{"formula": "ZnO2", "sg": "Pa-3", "case": "(110) surface, ending in O over Zn2O2, from the bulk band edges", "xc": "r2SCAN", "electron affinity χ [eV]": 3.04}
{"formula": "Pb2ZrTiO6", "sg": "Cm", "case": "(010) surface, ending in half a plane of O over Pb2ZrTiO2, from the bulk band edges", "xc": "r2SCAN", "electron affinity χ [eV]": 3.14}
{"formula": "CsP7", "sg": "Pbcm", "case": "(100)-oriented surface, top layer P, then 2 P, from the bulk band edges", "xc": "r2SCAN+rVV10", "electron affinity χ [eV]": 2.89}
{"formula": "Rb2B12H12", "sg": "Fm-3", "case": "(111)-oriented surface, top layer 3 H, then Rb, from the bulk band edges", "xc": "r2SCAN", "electron affinity χ [eV]": 0.96}
{"formula": "BaZnP2O7", "sg": "P-1", "case": "(100)-oriented surface, top layer O, then O and BaZnO, from the bulk band edges", "xc": "r2SCAN", "electron affinity χ [eV]": 1.98}
{"formula": "Ca2Sb2O7", "sg": "Imma", "case": "(110)-oriented surface, top layer a half layer of O, then O and 2 O, from the bulk band edges", "xc": "HSE06", "electron affinity χ [eV]": 4.21}
{"formula": "BaNd2CoS5", "sg": "I4/mcm", "case": "(102)-oriented surface, top layer Nd, then S, from the bulk band edges", "xc": "r2SCAN", "remark": "4f levels left out", "electron affinity χ [eV]": 3.82}
{"formula": "Gd5Y3O12", "sg": "I212121", "case": "(101) surface, ending in GdO2 over O, from the bulk band edges", "xc": "HSE06", "electron affinity χ [eV]": 0.52}
{"formula": "perovskite FeTiO3", "case": "(100)-oriented surface, top layer 2 O, then O, from the bulk band edges", "xc": "HSE06", "electron affinity χ [eV]": 3.61}
{"formula": "Ba3CaSi2", "sg": "Ibam", "case": "(011)-oriented surface, top layer Si, then Ba, from the bulk band edges", "xc": "r2SCAN", "electron affinity χ [eV]": 2.60}
{"formula": "La3BiO3", "sg": "C2/m", "case": "(10-2)-oriented surface, top layer 2 O, then O, from the bulk band edges", "xc": "r2SCAN", "electron affinity χ [eV]": 2.16}
{"formula": "Mg2Ti3O8", "sg": "C2/m", "case": "(110)-oriented surface, top layer O, then O and MgTi, from the bulk band edges", "xc": "r2SCAN", "electron affinity χ [eV]": 4.25}
{"formula": "Tl3PS4", "sg": "Pnma", "case": "(011)-oriented surface, top layer S, then Tl, from the bulk band edges", "xc": "HSE06", "electron affinity χ [eV]": 3.07}
{"formula": "Ca3Cu2Zn2P4", "sg": "P-3m1", "case": "(10-11)-oriented surface, top layer Ca (out of CaP), then Cu, P (out of CaP) and P, from the bulk band edges", "xc": "r2SCAN", "electron affinity χ [eV]": 2.11}
{"formula": "VO(S2O7)(SO4)", "sg": "P-1", "case": "(01-1) surface, ending in O over 2 O, S, O, VO, O, O, O and S, from the bulk band edges", "xc": "r2SCAN+rVV10", "electron affinity χ [eV]": 8.93}
{"formula": "Mg2CdTeSe2", "sg": "Cmc21", "case": "(100)-oriented surface, top layer MgSe, then MgSe, from the bulk band edges", "xc": "HSE06", "electron affinity χ [eV]": 3.70}
{"formula": "Sc2Te3", "sg": "P21/m", "case": "(10-1)-oriented surface, top layer Te, then Te and Sc, from the bulk band edges", "xc": "r2SCAN+rVV10", "electron affinity χ [eV]": 4.67}
{"formula": "Ba2CaTe3", "sg": "P-3m1", "case": "(10-11) surface, ending in half a plane of Ca over Te, from the bulk band edges", "xc": "r2SCAN+rVV10", "electron affinity χ [eV]": 2.58}
{"formula": "KClO3", "sg": "Pnma", "case": "(011)-oriented surface, top layer O, then K, from the bulk band edges", "xc": "r2SCAN", "electron affinity χ [eV]": 0.79}
{"formula": "β-Sr2CrO4", "case": "(100)-oriented surface, top layer O, then Sr (out of SrO) and SrO, from the bulk band edges", "xc": "HSE06", "electron affinity χ [eV]": 0.69}
{"formula": "Ca2AlSbO6", "sg": "P21/c", "case": "(10-1)-oriented surface, top layer 2 O, then O, from the bulk band edges", "xc": "r2SCAN", "electron affinity χ [eV]": 2.73}
{"formula": "Cu2NiO3", "sg": "Pmmn", "case": "(100)-oriented surface, top layer Cu2NiO3, then Cu2NiO3, from the bulk band edges", "xc": "HSE06", "electron affinity χ [eV]": 2.42}
{"formula": "Ca3Mn2Si3O12", "sg": "I41/a", "case": "(110)-oriented surface, top layer a half layer of O, then 3 O, from the bulk band edges", "xc": "r2SCAN+U", "electron affinity χ [eV]": 4.39}
{"formula": "Rh2O3(II)-type Fe2O3", "sg": "Pbcn", "case": "(001) surface, ending in half a plane of O over O and Fe, from the bulk band edges", "xc": "r2SCAN+U", "electron affinity χ [eV]": 4.85, "experiment": "Fe2O3 (α, R-3c): electron affinity = 4.5 eV"}
{"formula": "CsTi2Cl7", "sg": "P21/m", "case": "(10-1)-oriented surface, top layer Cl, then 2 Cl, from the bulk band edges", "xc": "HSE06", "electron affinity χ [eV]": 3.90}
{"formula": "Rb2AgCl3", "sg": "Pnma", "case": "(100) surface, ending in Rb over Cl, from the bulk band edges", "xc": "HSE06", "electron affinity χ [eV]": 1.83}
{"formula": "NaErCl4", "sg": "P2/c", "case": "(110)-oriented surface, top layer Cl, then Cl, from the bulk band edges", "xc": "r2SCAN+rVV10", "remark": "4f levels left out", "electron affinity χ [eV]": 3.23}
{"formula": "Mg3ZnO4", "sg": "R-3m", "case": "(01-12)-oriented surface, top layer a half layer of O, then a half layer of Mg, a half layer of O and MgZn, from the bulk band edges", "xc": "r2SCAN", "electron affinity χ [eV]": 3.12}
{"formula": "cubic BaZrO3", "case": "(210)-oriented surface, top layer a half layer of BaO, then ZrO2, from the bulk band edges", "xc": "HSE06", "electron affinity χ [eV]": 0.70}
{"formula": "VIrGe", "sg": "F-43m", "case": "(100)-oriented surface, top layer Ir, then VGe, from the bulk band edges", "xc": "HSE06", "electron affinity χ [eV]": 4.07}
{"formula": "InSiTe", "sg": "R-3m", "case": "(0001) surface, ending in Te over In, from the bulk band edges", "xc": "r2SCAN+rVV10", "electron affinity χ [eV]": 4.25}
{"formula": "Y2Si2O7", "sg": "Pnma", "case": "(210) surface, ending in O over O and O, from the bulk band edges", "xc": "HSE06", "electron affinity χ [eV]": 1.84}